InGaO3 (No. 161)
functional: MACE-MPA-0 (machine-learned potential)
formation energy: -1.8 eV/atom

(010) VTiSi4 surface (No. 38), 5.2 Å film
functional: rVV10
work function: 4.7 eV

1T-NbS2, neutral Va_Nb center, under +1% of biaxial strain in the (0001) plane, 27-atom cell, Nb-rich
functional: PBE+D3(BJ)
formation energy: 4.3 eV

Ta6CN2 (No. 149), neutral C_N center (site 1 of 2), 27-atom cell
functional: DFT (LDA)
density of states within about 0.4 eV of the Fermi level: 0.307 states/eV per atom

ZrSi2 (Fddd), (001) surface, 11.2 Å film
functional: DFT (PBEsol)
work function: 3.4 eV
expt.: ZrSi2 (Cmcm): work function = 3.8 eV (298 K)

Ag2InGaTe4 (I-4)
functional: DFT (r2SCAN)
bulk modulus: 44 GPa

FeNiSi2 (P21)
functional: PET-OMat-S (machine-learned potential)
lowest optical phonon at the zone centre (negative if imaginary): 173.4 cm⁻¹

Al5Ni (No. 10), neutral Ni_Al center (next to 8 Al and 4 Ni), 36-atom cell, Al-rich
functional: DFT (r2SCAN)
formation energy: -0.1 eV